We ran r2SCAN+U on Cr2O13Ti5 (space group P-1) and found that its elastic constant C24 is -22.7 GPa, its elastic constant C25 is -18.1 GPa, its elastic constant C26 is 2.0 GPa, its elastic constant C34 is -17.5 GPa, its elastic constant C35 is 0.7 GPa and its elastic constant C36 is 22.2 GPa.
When AcBr6LiNa2 (space group R3) is calculated with r2SCAN+rVV10, the V/N is 30.8 Å3/atom.
When OPtZr6 (space group P-1) is calculated with r²SCAN, the formation energy from the elements is -0.97 eV/atom.
When H6K2MgRu (space group P-3m1) is calculated with r²SCAN, the calculated band-gap energy is 2.55 eV.
When AsCeNRh (space group P4/nmm) is calculated with r²SCAN, the colour parameter L* is 74, the colour parameter a* is -1, the b* value is 9 and the chroma C* is 9.
When Ag2Br4Pd (space group Cmce) is calculated with r2SCAN+rVV10, the average Bader volume per Ag atom is 20.0 Å³, the average Bader volume per Pd atom is 18.6 Å³ and the average Bader volume per Br atom is 30.3 Å³.
When CeHN2U (space group P4/nmm) is calculated with r²SCAN, the minimum U–N interatomic distance is 2.09 Å and the minimum Ce–H interatomic distance is 2.38 Å.
We ran r2SCAN+U on K3MoF7 (space group Cm) and found that its average Bader volume per K atom is 19.5 Å³, its average Bader volume per Mo atom is 10.7 Å³ and its average Bader volume per F atom is 15.7 Å³.